Simulation summary

Calculations on NbCoSi (Pnma) with r2SCAN yield an average volume per atom of 13 Å^3/atom.

With r2SCAN+U+rVV10, we obtain for Ga₂VO₄ (P4₁22) an average volume per atom of 10 Å^3/atom.